DFT results

We ran r2SCAN+rVV10 on melt-quenched amorphous Al0.56P0.24Si0.13La0.07O1.81 (remark: a learned potential made the glass; this method failed its lab check; its conductivities tend to be low) and found that its Allen-Feldman thermal conductivity (600 K) is 1.11 W/(m K). When melt-quenched amorphous Hf0.36Al0.33Si0.31O1.84 is calculated with r2SCAN+rVV10 (remark: a learned potential made the glass; this method failed its lab check; its conductivities tend to be low), the Allen-Feldman thermal conductivity (100 K) is 0.344 W/(m K), the Allen-Feldman thermal conductivity (150 K) is 0.490 W/(m K), the Allen-Feldman thermal conductivity (200 K) is 0.599 W/(m K), the Allen-Feldman thermal conductivity (250 K) is 0.681 W/(m K), the Allen-Feldman thermal conductivity (400 K) is 0.825 W/(m K) and the Allen-Feldman thermal conductivity (500 K) is 0.874 W/(m K). We ran r2SCAN+rVV10 on melt-quenched amorphous Si0.62Sr0.32Al0.06O1.65 (remark: a learned potential made the glass; this method failed its lab check; its conductivities tend to be low) and found that its Allen-Feldman thermal conductivity (100 K) is 0.375 W/(m K), its Allen-Feldman thermal conductivity (150 K) is 0.486 W/(m K), its Allen-Feldman thermal conductivity (200 K) is 0.562 W/(m K), its Allen-Feldman thermal conductivity (250 K) is 0.616 W/(m K), its Allen-Feldman thermal conductivity (400 K) is 0.714 W/(m K) and its Allen-Feldman thermal conductivity (500 K) is 0.751 W/(m K). When melt-quenched amorphous Hf0.56Al0.35Si0.09O1.82 is calculated with r2SCAN+rVV10 (remark: a learned potential made the glass; this method failed its lab check; its conductivities tend to be low), the Allen-Feldman thermal conductivity (100 K) is 0.352 W/(m K), the Allen-Feldman thermal conductivity (150 K) is 0.509 W/(m K), the Allen-Feldman thermal conductivity (200 K) is 0.635 W/(m K), the Allen-Feldman thermal conductivity (250 K) is 0.731 W/(m K), the Allen-Feldman thermal conductivity (400 K) is 0.894 W/(m K) and the Allen-Feldman thermal conductivity (500 K) is 0.947 W/(m K).